Calculated properties

## Al2MgY3 (P-3m1, #164)
DFT-r2SCAN results
ε2 at 0.5 eV excluding the intraband (Drude) term: 20
ε2 at 0.75 eV excluding the intraband (Drude) term: 12
ε2 at 1 eV excluding the intraband (Drude) term: 12
ε2 at 1.25 eV excluding the intraband (Drude) term: 25
ε2 at 1.5 eV excluding the intraband (Drude) term: 30
ε2 at 2 eV excluding the intraband (Drude) term: 28

## Sc4PdAl3 (P4/mmm)
DFT-r2SCAN results
modulus of elasticity in shear: 44.2 GPa
E: 114 GPa
Poisson's ratio ν: 0.29
mass per unit volume: 4.04 g/cc
bulk modulus (K): 89.8 GPa
elastic anisotropy (universal index): 2.7

## OsY4Cl4 (C2/c, #15)
r2SCAN+rVV10 results
energy spacing of the two uppermost valence bands: 0.02 eV

## NpCrSrO6 (P-31c, #163)
r2SCAN shifted to the HSE06 gap results
theoretical absorption threshold measured from the band-gap energy: 0.29 eV
lowest photon energy with direct absorption coefficient α_dir ≥ 10 μm⁻¹: 3.72 eV
linear absorption coefficient (direct transitions, 589 nm): 0.00 per μm
ideal solar cell efficiency η (thickness L = 0.5 μm, direct absorption): 7.1 %

## AgCu2Mg (Pmmn, #59)
DFT-r2SCAN results
ρλ along the worst axis: 10.9 ×10⁻¹⁶ Ω m²

## GaPd6Cr (P4/mmm, #123)
DFT-r2SCAN results
V/N: 15 A^3/atom

## Co2Ni3Ir (Cmmm)
DFT-r2SCAN results
number of electrons in occupied 3d states per Co atom: 7.7
barycentre of the filled part of the Co 3d band referenced to the Fermi energy: -3.03 eV
number of electrons in occupied 3d states per Ni atom: 8.8
barycentre of the filled part of the Ni 3d band referenced to the Fermi energy: -2.37 eV
number of electrons in occupied 5d states per Ir atom: 8.1
barycentre of the filled part of the Ir 5d band referenced to the Fermi energy: -3.60 eV

## Pt2FeO6 (P-31m, #162)
DFT-r2SCAN results
formation energy: -0.8 eV atom⁻¹